Formula	Symmetry	System	Functional	Result
C6H12N3OP	R3m	-	GGA-PBEsol	calculated energy gap 3.9 eV
CaY2ZrO6	#146	-	HSE	lattice constant a 5.696 angstrom; cell length c 14.97 angstrom; mass density 4.796 g/cm^3; mean nearest-neighbour distance 2.154 angstrom
AgAlSiTe2Se2	#1	-	PET-OMAD-S (machine-learned potential)	formation energy per atom -0.3 eV atom⁻¹
C2H7N3O2	#2	-	HSE06+D3(BJ)	calculated energy gap 5.2 eV
La2AgAuIn4	Amm2	-	SG4	near-Fermi-level density of states (DOS, window half-width ≈ 0.2 eV) 0.449 states/eV per atom
BaSbS2F	#14	-	rVV10	formation energy per atom -1.9 eV atom⁻¹
Ag2InGaSeTe3	#1	P1 site ordering, fraction of unlike pairs = 50%	GGA-PBEsol	energy relative to the P1 ordering with 67% unlike pairs 32.61 meV/atom
AuSnBi	F-43m	-	BEEF-vdW	calculated energy gap 0.0 eV